{"compound": "LiLuC2O6", "space_group": "No. 148", "system": "Hg-on-Li substitution (Hg(Li)), 1 out of 4", "method": "DFT-LDA", "calculated largest energy gap near the Fermi level [eV]": 1.987, "calculated highest occupied to lowest unoccupied eigenvalue gap [eV]": 0.124}
{"compound": "Ti2SnO6", "space_group": "No. 162", "system": "In-on-Ti substitution (In(Ti)), 1 out of 6", "method": "MS1", "calculated largest energy gap near the Fermi level [eV]": 2.444, "calculated highest occupied to lowest unoccupied eigenvalue gap [eV]": 0.000}
{"compound": "Cs2Li3Br5", "space_group": "No. 12", "method": "PBEsol+SOC", "calculated largest energy gap near the Fermi level [eV]": 4.131, "calculated highest occupied to lowest unoccupied eigenvalue gap [eV]": 4.131}
{"compound": "Cd3ZnS3Se", "space_group": "No. 8", "system": "Ga-on-Zn substitution (Ga(Zn)), 1 out of 4", "method": "BEEF-vdW", "calculated largest energy gap near the Fermi level [eV]": 0.771, "calculated highest occupied to lowest unoccupied eigenvalue gap [eV]": 0.000}
{"compound": "PbZrO3", "space_group": "No. 74", "system": "Au-on-Pb substitution (Au(Pb)), 1 out of 8", "method": "hybrid DFT (HSE06)", "calculated largest energy gap near the Fermi level [eV]": 2.980, "calculated highest occupied to lowest unoccupied eigenvalue gap [eV]": 0.000, "net μ_spin per cell [Bohr magnetons]": 1, "highest spin magnetic moment among all atomic sites [Bohr magnetons]": 0.302}
{"compound": "Ag2ZnCl4", "space_group": "I-4", "method": "HISS", "calculated largest energy gap near the Fermi level [eV]": 4.546, "calculated highest occupied to lowest unoccupied eigenvalue gap [eV]": 4.546}
{"compound": "Na5InO4", "space_group": "Pmmn", "system": "F substituting for O (site 1 of 2), 1 in 16", "method": "DFT-LDA", "calculated largest energy gap near the Fermi level [eV]": 1.581, "calculated highest occupied to lowest unoccupied eigenvalue gap [eV]": 0.000}
{"compound": "As2SSe2", "space_group": "No. 12", "system": "Cl-on-Se substitution (Cl(Se)) (3-fold site), 1 out of 12", "method": "HSE06+D3", "calculated largest energy gap near the Fermi level [eV]": 0.587, "calculated highest occupied to lowest unoccupied eigenvalue gap [eV]": 0.455, "net μ_spin per cell [Bohr magnetons]": 1, "highest spin magnetic moment among all atomic sites [Bohr magnetons]": 0.173, "measured": "undoped As2SSe2 (amorphous): optical gap 1.62 eV (298 K, photon energy where absorption coefficient is about 8 cm-1, optical transmission)"}